Calculated properties

Compound	Symmetry	Theory	Mean atomic volume [Å³/atom]
tetragonal Mg₃ZnN₂O	P4/mmm	TM	11
tetragonal Li₂GeBr₄	I4/mmm	PBEsol	29